Calculated properties

We ran r²SCAN+rVV10 on Lu2H3Br2 (R-3m) and found that its formation energy is -1.1 eV per atom.
We ran r2SCAN meta-GGA on cubic AlP2 (Pa-3, #205) and found that its formation energy is -0.3 eV per atom.
We ran r²SCAN+rVV10 on orthorhombic ordered Sr0.5Ca0.5TiO3 (Pmn21, #31) and found that its formation energy is -3.5 eV per atom.
When monoclinic Pt4Sr4GeP3 (P21, #4) is calculated with r2SCAN meta-GGA, the formation energy is -1.2 eV per atom.
We ran HSE06 hybrid DFT on monoclinic Rb2Ti6O13 (rubidium hexatitanate) (C2/m, #12) and found that its formation energy is -3.0 eV per atom.
We ran r2SCAN meta-GGA on hexagonal AlSc2 (P63/mmc, #194) and found that its formation energy is -0.4 eV per atom.
We ran r2SCAN meta-GGA on orthorhombic WNb2 (Cmme, #67) and found that its formation energy is 0.0 eV per atom.
When Rb2TlF3 (I4/mmm) is calculated with r²SCAN+rVV10, the formation energy is -2.6 eV per atom.